Computed values

Calculations on gaseous Al(allyl)3 (name: tris(allyl)aluminium) with binary-encounter-Bethe (BEB) theory on Hartree-Fock orbitals with an ωB97M-V threshold (remark: not checked against measurements) yield a total electron-impact ionization cross section at 70 eV of 25.2 Å², a total electron-impact ionization cross section at 100 eV of 24.3 Å², a total electron-impact ionization cross section at 200 eV of 18.9 Å², a total electron-impact ionization cross section at 500 eV of 10.9 Å² and a total electron-impact ionization cross section at 1000 eV of 6.59 Å².
Calculations on gaseous ReO2(NH2) (name: amidodioxorhenium) with binary-encounter-Bethe (BEB) theory on Hartree-Fock orbitals with an ωB97M-V threshold (remark: not checked against measurements; Hartree-Fock's electronic state may differ from DFT's) yield a total electron-impact ionization cross section at 70 eV of 9.08 Å², a total electron-impact ionization cross section at 100 eV of 9.20 Å², a total electron-impact ionization cross section at 200 eV of 7.80 Å², a total electron-impact ionization cross section at 500 eV of 4.83 Å² and a total electron-impact ionization cross section at 1000 eV of 2.99 Å².
With binary-encounter-Bethe (BEB) theory on Hartree-Fock orbitals with an ωB97M-V threshold, we obtain for gaseous PtMe (name: methylplatinum) (remark: not checked against measurements; its ionization threshold is unsure; Hartree-Fock's electronic state may differ from DFT's) a total electron-impact ionization cross section at 70 eV of 10.0 Å², a total electron-impact ionization cross section at 100 eV of 9.73 Å², a total electron-impact ionization cross section at 200 eV of 7.77 Å², a total electron-impact ionization cross section at 500 eV of 4.62 Å² and a total electron-impact ionization cross section at 1000 eV of 2.81 Å².
Calculations on gaseous AlMe3(CO) (name: carbonyltrimethylaluminium) with binary-encounter-Bethe (BEB) theory on Hartree-Fock orbitals with an ωB97M-V threshold (remark: not checked against measurements) yield a total electron-impact ionization cross section at 70 eV of 15.0 Å², a total electron-impact ionization cross section at 100 eV of 14.5 Å², a total electron-impact ionization cross section at 200 eV of 11.4 Å², a total electron-impact ionization cross section at 500 eV of 6.60 Å² and a total electron-impact ionization cross section at 1000 eV of 3.99 Å².